First-principles data

When AgCo2F12 [P-1, triclinic] is calculated with r2SCAN+U+rVV10, the net magnetization is 0.60 μ_B/atom.

When RaYF5 [C2/c, monoclinic] is calculated with r2SCAN + spin-orbit coupling, the valence-band spin-splitting energy is 0.00 meV, the α (VB spin splitting) is 0.00 eV Å, the spin splitting of the conduction band is 0.00 meV and the spin-splitting strength α in the conduction band is 0.00 eV Å.

When CaPu2Br6 [C2/m, monoclinic] is calculated with r2SCAN+rVV10, the Nv at 300 K is 1.5e+21 cm^-3 and the separation of the two highest valence bands in the VBM spin channel is 0.00 eV.

When Sr2ZnZrS5 [Cmc21, orthorhombic] is calculated with r2SCAN shifted to the HSE06 gap, the calculated absorption threshold measured from the band-gap energy is 0.46 eV, the direct absorption onset at α = 10 μm⁻¹ is 3.32 eV, the direct-transition absorption coefficient α(589 nm) is 0.44 per μm and the theoretical maximum power conversion efficiency of a 0.5 μm thick solar cell from direct absorption is 15.5 %.

When HfTiCAs [P63mc] is calculated with DFT (r2SCAN), the Fermi-level density of states is 0.62 per eV per atom.

When Rb5ClF4 [C2/m] is calculated with r2SCAN+rVV10, the me* is 0.47 m_0.

When V2W6Mo [P-3m1] is calculated with DFT (r2SCAN), the abs. cross section per particle volume (small sphere in water, 400–700 nm) is 11 μm²/μm³ and the abs. cross section per particle volume (small sphere in water, 700–1350 nm) is 4.1 μm²/μm³.

We ran r2SCAN shifted to the HSE06 gap on RaPb2BrF5 [P4/nmm, tetragonal] and found that its direct absorption onset at α = 1 μm⁻¹ is 4.61 eV, its calculated absorption threshold measured from the band-gap energy is 0.36 eV, its direct absorption onset at α = 10 μm⁻¹ is 5.01 eV, its direct-transition absorption coefficient α(589 nm) is 0.00 per μm and its theoretical maximum power conversion efficiency of a 0.5 μm thick solar cell from direct absorption is 0.0 %.

When Mg2Pt2Sn [Immm, orthorhombic] is calculated with DFT (r2SCAN), the abs. cross section per particle volume (small sphere in water, 400–700 nm) is 22 μm²/μm³ and the abs. cross section per particle volume (small sphere in water, 700–1350 nm) is 8.0 μm²/μm³.

We ran DFT (r2SCAN) on SrNiRuGa2 [I-4m2] and found that its rigidity modulus is 40.7 GPa, its Young's modulus (Y) is 102 GPa, its Poisson's ratio is 0.25, its theoretical density is 6.84 g/cc, its bulk modulus is 67.0 GPa and its elastic anisotropy (universal index) is 0.36.

When Ca8NiAu2 [C2/m, monoclinic] is calculated with DFT (r2SCAN), the number of electrons in occupied 3d states per Ni atom is 9.2, the occupied Ni 3d band centre relative to EF is -1.38 eV, the number of electrons in occupied 5d states per Au atom is 9.9 and the occupied Au 5d band centre relative to EF is -4.80 eV.

When Y2Ni [Pnma, orthorhombic] is calculated with DFT (r2SCAN), the atomic volume is 23.6 Å³/atom.

When C13H13AgN4O3S [P-1, triclinic] is calculated with r2SCAN+rVV10, the ΔE_hull is 281 meV per atom, the atomisation energy per atom is 4.83 eV per atom and the theoretical density is 1.99 g/cc.

When iron borate [P21/c, monoclinic] is calculated with r2SCAN+U, the separation of the two highest valence bands in the VBM spin channel is 0.00 eV.

We ran r2SCAN+rVV10 on Cs2Rb3NpS6 [C2/m, monoclinic] and found that its ΔE_hull is 138 meV per atom, its atomisation energy per atom is 3.58 eV per atom, its theoretical density is 3.92 g/cc and its ΔEf with SOC is -1.321 eV per atom.

We ran DFT (r2SCAN) on GaRhS3 [Pnma, orthorhombic] and found that its average QTAIM charge of Ga is 1.29 e, its average QTAIM charge of Rh is 0.63 e and its average QTAIM charge of S is -0.64 e.

When Sr8Pd2P [C2/m, monoclinic] is calculated with r2SCAN+rVV10, the Sr 4d PDOS at EF (states/eV/Sr atom) is 0.71, the Pd 4d PDOS at EF (states/eV/Pd atom) is 0.060 and the P 3p PDOS at EF (states/eV/P atom) is 0.24.

When RbBe2PH2 [Cmcm, orthorhombic] is calculated with DFT (r2SCAN), the magnitude of CQ(Be) is 0.336 MHz, the frequency of the uppermost Be NQR line is 0.174 MHz, the electric field gradient (EFG) Vzz at phosphorus nuclei is 0.43 ×10²¹ V/m², the electric field gradient asymmetry η at the phosphorus nucleus is 0.91, the electric field gradient (EFG) Vzz at hydrogen nuclei is -0.67 ×10²¹ V/m² and the electric field gradient asymmetry η at the hydrogen nucleus is 0.43.

We ran DFT (r2SCAN) on ZrZnAl [Imma] and found that its compression modulus is 118 GPa.

We ran DFT (r2SCAN) on Sn-119 Moessbauer spectrometry of SrCa3Sn2 [Pmc21, orthorhombic] and found that its average Mössbauer isomer shift (IS) referenced to CaSnO3 or SnO2 is 1.80 mm/s.

We ran hybrid DFT (HSE06) on MgW4O12 [P1, triclinic] (remark: The relaxation evened out unequal bonds, which can close an insulator's gap, so this zero is probably false) and found that its calculated band gap is 0.00 eV.

When Ba2LaMoO6 [C2/m] is calculated with r2SCAN+U, the atomic volume is 16.0 Å³/atom.

We ran DFT (r2SCAN) on NiCu6Zn12 [R-3, rhombohedral] and found that its average QTAIM atomic volume of Ni is 11.7 Å³, its average QTAIM atomic volume of Cu is 12.7 Å³ and its average QTAIM atomic volume of Zn is 13.3 Å³.

When PuTcF7 [P21, monoclinic] is calculated with r2SCAN+U, the magnetization is 0.16 T.